formula, space group, system, method, strain-induced change in total energy [meV atom⁻¹], average of the two in-plane principal stresses (tension taken as positive) [GPa]
cinnabar (HgS), P3221, +1.5% biaxial strain in the (11-20) plane, r2SCAN+D3(BJ), 1.537, 0.711